compound; case; theory; remark; result
carbon-bridged OSG (SiCOH) with bridging CH2:O = 1:3 (model Si32C16O48H32); one Xe atom, migration saddle point at a single cell's bottleneck, within a ring of 10 Si, 3 C and 7 O, nearest atom of the unperturbed glass 1.27 Å from the center, Xe–H the shortest contact at 2.57 Å; r²SCAN+rVV10; the glass is a bond-switching model; "harmonic wavenumber of the guest with the glass held still (highest mode) 130 cm-1; harmonic wavenumber of the guest with the glass held still (2nd highest mode) 70 cm-1"
Ir(111) (clean surface); Si atom (bonded to H and 3 N) of intact adsorbed SiH(NMe2)3, at a coverage of 0.98/nm²; r²SCAN ΔSCF on r²SCAN+rVV10 geometries; "not checked against measurements; at best metastable, as a reacted form is lower"; "core-level Si 2p3/2 binding-energy shift (relative to Si bonded to H and 3 N in gaseous SiH(NMe2)3, after adding the adsorbate-free surface's work function) 0.55 eV; initial-state part of the Si 2p3/2 shift (relative to Si bonded to H and 3 N in gaseous SiH(NMe2)3, after adding the adsorbate-free surface's work function) 2.71 eV; final-state (screening) part of the Si 2p3/2 shift (relative to Si bonded to H and 3 N in gaseous SiH(NMe2)3, after adding the adsorbate-free surface's work function) -2.16 eV"
Se vacancy in freestanding monolayer 1T-SnSe2; -; HSE06 hybrid DFT; not checked against measurements; "formation energy when neutral (from solid Se) 1.42 eV; formation energy when neutral (Sn-rich) 0.81 eV; formation energy when neutral (Se-rich) 1.42 eV"
hfac adsorbed on Cu(111); hfac: hexafluoroacetylacetonate; optB88-vdW//rev-vdW-DF2; the same calculation in rev-vdW-DF2 missed its lab check; formation energy (against H2O(g), CH4(g), HF(g) and H2(g)) 8.94 eV
gas-phase ion-pair formation e⁻ + GeMe3Br → GeMe3⁺ + Br⁻ + e⁻; -; CCSD(T)//ωB97X-D3(BJ); not checked against measurements; thermochemical threshold energy at 0 K 6.95 eV
MoOF4 on H/Mo(110) at an H precoverage of 10.7 atoms/nm²; slab area 1.12 × 10⁻¹⁴ cm² per cell; optB88-vdW//rev-vdW-DF2; "the same calculation in rev-vdW-DF2 missed its lab check on clean surfaces; it may split as it lands"; change in adsorption energy from the clean surface (positive if weaker) 0.70 eV
InP (F-43m) with Si on 3.7% of the P sites (7.3×10²⁰ cm⁻³); periodic array of neutral dopants, at the undoped r2SCAN+rVV10 lattice, no spin-orbit coupling; TASK on r²SCAN geometries; the same calculation in HSE06 missed its lab check; calculated change in the band gap on doping (between the host-like band edges) -0.132 eV
InGaZnO4 with an amorphous structure; In atom (bonded to 6 O at 2.10 to 2.24 Å), pristine structure from quench run 3; r²SCAN with semicore states; "such values missed their lab check, which had only other elements; a learned potential made the glass"; quadrupole coupling C_Q of ¹¹⁵In -152 MHz
near-interface Si dangling bond with three O back-bonds at SiO2/Si(110); 4.3 Å into the amorphous SiO2 from interface 2, total charge 0, reaction: Si• + HF → Si-F + H; r²SCAN+rVV10 + transition-state theory with a kT/h prefactor; "one path at one site in one model; the released atom ends up bonded, not free; may include a change elsewhere in the stack; the reactants have a lower arrangement; not checked against measurements"; "log10 of the zero-point-corrected forward rate per second (at 125 °C) 10.2; log10 of the zero-point-corrected forward rate per second (at 400 °C) 11.5"
phosphorus–molybdenum neutral-atom pair in isolation; pair energy minus the sum of the isolated-atom energies, lowest state found; scalar-relativistic CCSD(T); not checked against measurements; "interaction energy (0.5 Å apart) 1189.5 eV; interaction energy (0.6 Å apart) 679.2 eV; interaction energy (0.7 Å apart) 419.7 eV; interaction energy (0.8 Å apart) 268.5 eV; interaction energy (0.9 Å apart) 172.0 eV; interaction energy (1 Å apart) 108.8 eV"
formation of [SbCl2(OH)2]⁻ from [SbCl(OH)3]⁻, Cl⁻ and H⁺ in aqueous solution with release of H2O; -; r²SCAN-D4/SMD//B3LYP-D4 with no outer waters and a literature proton hydration energy; not checked against measurements, and ωB97M-V/SMD's mean absolute error on binding constants is 8.1 log units; log10 of the equilibrium constant at 25 °C 11.5
non-crystalline In–Ga–Zn oxide with [In]:[Ga]:[Zn] = 2:1:1; "O atom (bonded to 1 Ga and 3 Zn; 3.74 Å from the defect) at an O vacancy holding one H (charge -1; as H on metal; the missing O was bonded to 1 In, 1 Ga and 1 Zn; nearest metals Zn at 1.9 Å, In at 2.2 Å, Ga at 2.4 Å, Ga at 3.0 Å and Ga at 3.4 Å)"; r2SCAN meta-GGA; "such values missed their lab check; a learned potential made the glass; metals trap two of the electrons, and in HSE06 such forms are almost never as stable as charge +1; includes a lasting rearrangement of the glass"; "quadrupole coupling C_Q of ¹⁷O 4.05 MHz; field-gradient asymmetry η 0.30"
a-SiO2 (4.1 Si-CH3/nm²); "C atom (in a molecule with no bond to the surface; bonded to 3 H and N; one of 6 alike) of intact adsorbed ZrCp(NMe2)3, at a coverage of 0.69/nm²"; HSE06 ΔSCF on r²SCAN+rVV10 geometries; "not checked against measurements; one small patch, and a learned potential made the glass"; core-level C 1s binding-energy shift (relative to C bonded to 3 H and N in gaseous ZrCp(NMe2)3) -0.83 eV
8-formula-unit SrTiO3 perovskite supercell with 4 Ba substituted for Sr; one quasi-random cell, (001) film at -3% biaxial strain, space group P42mc, pseudocubic axes a ≤ b; DFT (PBEsol); "the same calculation in r2SCAN+rVV10 missed its lab check; for one orientation of the dopants; the cell is polar, so this may be a frozen ferroelectric's response; r2SCAN+rVV10 missed a lab check of how strain shifts anatase's soft mode; omits the quantum motion that keeps real SrTiO3 non-polar"; "soft-mode frequency along a 171 cm-1; soft-mode frequency along b 171 cm-1; soft-mode frequency along c 160 cm-1; soft-mode share of the ionic permittivity along a 0.12; soft-mode share of the ionic permittivity along b 0.12; soft-mode share of the ionic permittivity along c 0.37"
layered hexagonal Al0.75Sc0.25N alloyed with B (8.33% of the cation sublattice), flat layers imposed; wz (0001) in-plane lattice, ε∥ = 0%, 1 SQS, Al32Sc12B4N48; HSE06 on r²SCAN+rVV10 geometries; not checked against measurements; energy relative to the wurtzite film 207.5 meV per formula unit
gaseous Ni(hfac)2(thf)2; from the crystal with space group P42/mnm, 2 formula units per primitive cell; r²SCAN on an unrelaxed geometry taken from a crystal; -; energy of the S = 0 state relative to the S = 1 state 178 kJ/mol